Simulation summary

| formula | space group | system | functional | remark | result |
|---|---|---|---|---|---|
| bare (010) surface of NiSi (space group Pnma, b < a and b < c) | - | C atom (bonded to 3 H and C; 2.9 Å above the adsorbate-free surface's top heavy atom; one of 2 alike) of intact adsorbed SiH2(NEt2)2, 0.44 nm⁻² coverage | r²SCAN ΔSCF on r²SCAN+rVV10 geometries | not checked against measurements; the thin slab distorts; the surface is metastable, as it has a lower form | core-level C 1s binding-energy shift (relative to C bonded to 3 H and C in gaseous SiH2(NEt2)2, after adding the adsorbate-free surface's work function) -0.52 eV; initial-state part of the C 1s shift (relative to C bonded to 3 H and C in gaseous SiH2(NEt2)2, after adding the adsorbate-free surface's work function) 1.40 eV; final-state (screening) part of the C 1s shift (relative to C bonded to 3 H and C in gaseous SiH2(NEt2)2, after adding the adsorbate-free surface's work function) -1.92 eV |
| monoclinic HfO2 | P21/c | La on Hf's site next to interstitial Li, charge +2, spin 1, about C1 symmetry, nucleus: O with 2 Hf at 2.05 to 2.10 Å, 1 O at 2.10 Å and 1 La at 2.35 Å, 3.31 Å from the atom with the most spin | r²SCAN on HSE06 geometries | in a test radical the isotropic part was over 25% off the all-electron value | isotropic ¹⁷O hyperfine coupling a -38.3 MHz; axial ¹⁷O hyperfine coupling b (A∥ = a + 2b) -37.7 MHz |
| wurtzite AlN | P63mc | Sc on Al's site next to Y on Al's site, in its lowest form at each charge | DD-r²SCAN | the pair may not be bound; not checked against measurements | relaxation volume (charge +1, Fermi level at the valence band top) 19.2 Å³; relaxation volume (charge +1, Fermi level at the conduction band bottom) 26.2 Å³; slope of the formation energy with tensile biaxial strain in the (001) plane (charge +1, Fermi level at the valence band top) -413 meV/%; slope of the formation energy with tensile strain under uniaxial stress along [100] (charge +1, Fermi level at the valence band top, minimum over orientations) -157 meV/%; slope of the formation energy with tensile strain under uniaxial stress along [100] (charge +1, Fermi level at the valence band top, maximum over orientations) -135 meV/% |
| α-quartz silicon(IV) oxide | - | N(O)–Na(i) center, charge +1, spin 1/2, about C1 symmetry, nucleus: O with 2 Si at 1.61 Å, 2.67 Å from the atom with the most spin | hybrid DFT (HSE06) | - | net p spin on the atom (in its PAW sphere) 0.020 electrons |
| amorphous Ga-Zn oxide (Ga:Zn = 5:1) | - | Ga atom (bonded to 4 O; 3.38 Å from the defect) at an O vacancy holding two H (charge +2; as one H on metal and a hydroxyl; the missing O was bonded to 2 Ga and 1 Zn; nearest metals Ga at 1.8 Å, Ga at 2.1 Å, Zn at 2.5 Å, Ga at 2.9 Å and Ga at 3.1 Å) | DFT (r2SCAN) | not checked against measurements; a learned potential made the glass; without the cell's charged background, about 0.2 eV higher per unit of positive charge; with the core hole its sign may differ | initial-state Ga 1s binding-energy shift (relative to its element's mean in the defect-free film) 0.80 eV; initial-state Ga 1s binding-energy shift (relative to the same atom without the defect) 0.45 eV |
| the reaction CHCNH* → CCNH* + H* on Pt(111) | - | - | RPBE//rev-vdW-DF2 | - | activation barrier from the adsorbed reactant 0.92 eV |
| decomposition of surface-bound SiH3CH3 to surface-bound SiH2CH3 and H on Si-terminated PtSi(011) (b < a < c) bearing an Si precoverage of 15.8 per nm² | - | in-plane cell area 1.58 nm² | r²SCAN+rVV10//rev-vdW-DF2 | the same calculation in rev-vdW-DF2 missed its lab check on clean surfaces' barriers; the surface itself rearranges; the search may have missed a lower arrangement of the layer | activation barrier from the adsorbed reactant 0.70 eV; energy of the transition state relative to the gas-phase reactant 0.36 eV |
| alpha-aluminum(III) oxide | R-3c | Cl(O)–Ga(Al) center, charge 0, spin 1/2, about C1 symmetry, nucleus: O with 3 Al at 1.83 to 1.93 Å and 1 Ga at 1.98 Å, 1.98 Å from the atom with the most spin | DD-PBE0 on HSE06 geometries | this charge is never the stable one | isotropic ¹⁷O hyperfine coupling a -134 MHz; axial ¹⁷O hyperfine coupling b (A∥ = a + 2b) -16.7 MHz; net spin on the atom (in its Voronoi cell) 0.103 electrons |
| a shorted capacitor of tetragonal (P4mm) BaTiO3 (001) between Fe(001) electrodes | - | 16 cation planes thick, ending in TiO2 below and BaO above, bcc Fe strained to fit the film, abrupt single-domain model, polarized away from the top interface, reached by spontaneous reversal from the opposite polarity, planes counted from the interface that the polarization points away from | r²SCAN+rVV10 | not checked against measurements | density of states at the Fermi level in cation plane 13 0.0013 per eV per cation; density of states at the Fermi level in cation plane 14 0.068 per eV per cation; density of states at the Fermi level in cation plane 15 0.0028 per eV per cation; density of states at the Fermi level in cation plane 16 0.19 per eV per cation |
| O* on Mo(321) with 6.3 pre-adsorbed I* per nm² | - | in-plane cell area 1.11 nm² | r²SCAN+rVV10//rev-vdW-DF2 | the same calculation in rev-vdW-DF2 missed its lab check on clean surfaces | formation energy (against H2O(g) and H2(g)) -1.52 eV; change in adsorption energy from the clean surface (positive if weaker) 0.43 eV |
| the reaction Mo(NH)(PF3)* → Mo(PF3)* + NH* on Mo/N-terminated β-Mo2N(001) | - | - | harmonic transition-state theory on optB88-vdW//rev-vdW-DF2 | the same calculation in rev-vdW-DF2 missed its lab check on barriers; close to its periodic image, so may depend on the cell's size; only an estimate, as no saddle converged | log10 of the forward rate constant in s⁻¹ (200 °C) 10.6; log10 of the forward rate constant in s⁻¹ (300 °C) 11.3; log10 of the forward rate constant in s⁻¹ (400 °C) 11.7; log10 of the backward rate constant in s⁻¹ (300 °C, per site at unit coverages) 13.1 |
| the reaction H2* → 2 H* on Rh(211) precovered with 2.2 hfac per nm² | - | 1.78 nm² cell, hfac: hexafluoroacetylacetonate | r²SCAN+rVV10//rev-vdW-DF2 | the same calculation in rev-vdW-DF2 missed its lab check on clean surfaces' barriers; the layer rearranges into a lower form than its reference; the search may have missed a lower arrangement of the layer; the slab's lower magnetic state isn't used | reverse activation barrier from the separately adsorbed products 0.61 eV |